We ran DFT-r2SCAN on Ba3CaBi2O9 [P-3m1] and found that its bulk modulus is 111 GPa. We ran DFT-r2SCAN on Pt3Ge [No. 12] and found that its bulk modulus is 211 GPa. We ran DFT-r2SCAN on Ir4Ge5 [No. 11] and found that its bulk modulus is 183 GPa. We ran DFT-r2SCAN on CoNi2Pd [No. 123] and found that its bulk modulus is 209 GPa. We ran DFT-r2SCAN on LaPdHg [No. 189] and found that its bulk modulus is 82 GPa. When Ti3Fe [No. 71] is calculated with DFT-r2SCAN, the bulk modulus is 120 GPa. When Sc5O6 [No. 12] is calculated with DFT-r2SCAN, the bulk modulus is 166 GPa. We ran r²SCAN+U on BaMnP2O7 [No. 2] and found that its bulk modulus is 60 GPa.